Task: estimate the PET-MAD-S 1.6 (machine-learned potential) result for a neutral In vacancy in Au9CuIn2 [P4/mmm] (24-atom cell, from the pure elements).
Answer: defect formation energy 0.8 eV